With DFT-PBE, we obtain for a neutral vacancy on the Zn sublattice (V_Zn) in ZnSiH6 (Imma) (32-atom cell) a mean outward shift of the defect site's first shell of neighbours of 0.143 Å and a largest shift of a host atom of 0.357 Å.

Calculations on a neutral vacancy on the S sublattice (V_S) (site 2 of 3) in ordered MoS1.5Se0.5 (Pmm2) (24-atom cell) with r2SCAN+D3(BJ) yield a mean outward shift of the defect site's first shell of neighbours of -0.026 Å and a largest shift of a host atom of 0.049 Å.

With DFT-PBE, we obtain for a neutral Si-on-Ge antisite (3-fold site) in SnSi3C2Ge2 (P3m1) (32-atom cell) a mean outward shift of the defect site's first shell of neighbours of -0.028 Å and a largest shift of a host atom of 0.036 Å.

Calculations on a neutral O vacancy in Cu2O (Pn-3m) (24-atom cell) with DFT (r2SCAN) yield a mean outward shift of the defect site's first shell of neighbours of -0.328 Å and a largest shift of a host atom of 0.328 Å.

Calculations on a neutral vacancy on the Zn sublattice (V_Zn) (site 3 of 3) in Zn5Cd (P-6m2) (24-atom cell) with DFT (r2SCAN) yield a mean outward shift of the defect site's first shell of neighbours of -0.067 Å and a largest shift of a host atom of 0.134 Å.

With DFT (r2SCAN), we obtain for a neutral vacancy on the N sublattice (V_N) in MoNbN2 (P-6m2) (48-atom cell) a mean outward shift of the defect site's first shell of neighbours of -0.058 Å and a largest shift of a host atom of 0.068 Å.

Calculations on a neutral vacancy on the Ti sublattice (V_Ti) (site 3 of 4) in Ti8N5 (P-4m2) (26-atom cell) with DFT (r2SCAN) yield a mean outward shift of the defect site's first shell of neighbours of 0.051 Å and a largest shift of a host atom of 0.092 Å.

With DFT-PBE, we obtain for neutral antisite Ag on the In sublattice (Ag_In) in L12 InAg3 (32-atom cell) a mean outward shift of the defect site's first shell of neighbours of -0.022 Å and a largest shift of a host atom of 0.022 Å.

Calculations on a neutral vacancy on the Fe sublattice (V_Fe) in B20 FeSi (32-atom cell) with DFT-PBEsol yield a mean outward shift of the defect site's first shell of neighbours of -0.039 Å and a largest shift of a host atom of 0.196 Å.

Calculations on a neutral vacancy on the Cl sublattice (V_Cl) in PdCs2Cl4 (P4/mmm) (28-atom cell) with DFT-PBEsol yield a mean outward shift of the defect site's first shell of neighbours of 0.192 Å and a largest shift of a host atom of 0.302 Å.

Calculations on a neutral vacancy on the Ge sublattice (V_Ge) (site 8 of 8) in ordered Sn0.125Si0.375Ge0.5 (Cm) (48-atom cell) with DFT-PBE yield a mean outward shift of the defect site's first shell of neighbours of -0.480 Å and a largest shift of a host atom of 0.527 Å.

Calculations on neutral antisite Te on the In sublattice (Te_In) in ordered In0.5Ga0.5Te (R-3m) (28-atom cell) with DFT (r2SCAN) yield a mean outward shift of the defect site's first shell of neighbours of 0.084 Å and a largest shift of a host atom of 0.088 Å.

Calculations on a neutral vacancy on the Pt sublattice (V_Pt) in NiPtFe2 (Cmmm) (32-atom cell) with DFT (r2SCAN) yield a mean outward shift of the defect site's first shell of neighbours of -0.055 Å and a largest shift of a host atom of 0.101 Å.

With DFT-PBE, we obtain for neutral antisite Ag on the Sn sublattice (Ag_Sn) in SnAgSe2 (R-3m) (28-atom cell) a mean outward shift of the defect site's first shell of neighbours of -0.004 Å and a largest shift of a host atom of 0.058 Å.

With DFT (LDA), we obtain for a neutral Ge-on-Si antisite (site 1 of 2) in SnSiGe2 (R3m) (32-atom cell) a mean outward shift of the defect site's first shell of neighbours of 0.035 Å and a largest shift of a host atom of 0.041 Å.

Calculations on neutral antisite Te on the Hg sublattice (Te_Hg) in HgCd2S2Te (P3m1) (24-atom cell) with DFT-PBEsol yield a mean outward shift of the defect site's first shell of neighbours of 0.229 Å and a largest shift of a host atom of 1.448 Å.